First-principles data

Calculations on one Xe atom in low-density a-SiO$_{2}$ (passing through a ring of 10 Si and 10 O at one periodic cell's bottleneck, centred 2.88 Å from the nearest atom of the undisturbed structure, closest contact 3.08 Å between Xe of the gas and O of the glass) with r2SCAN+rVV10 (remark: the glass is a bond-switching model; the top is approximate, as no saddle converged) yield a length of the hop over the barrier of 6.7 Å, a largest net move of an atom of the glass in the hop over the barrier of 0.2 Å, a barrier of that single hop from its shallower side (at coarser settings) of 0.53 eV and a barrier of that single hop from its deeper side (at coarser settings) of 0.58 eV.
With HSE06, we obtain for the point defect $\mathrm{Ga_{i}}$ in indium gallium zinc oxide (InGaZnO$_{4}$) (P2/m) (Ga and Zn ordered in rows, charge +2, spin 1/2, about Cs symmetry, nucleus: O with 2 Ga at 1.93 to 2.03 Å and 2 In at 2.27 Å, 3.07 Å from the atom with the most spin) (remark: this charge is never the stable one) an isotropic ¹⁷O hyperfine coupling a of -81.5 MHz, an axial ¹⁷O hyperfine coupling b (A∥ = a + 2b) of -10.5 MHz, a quadrupole coupling eQVzz/h of ¹⁷O of -1.95 MHz, a field-gradient asymmetry η of 0.86, a net spin on the atom (in its Voronoi cell) of 0.073 electrons and a net s spin on the atom (in its PAW sphere) of 0.009 electrons.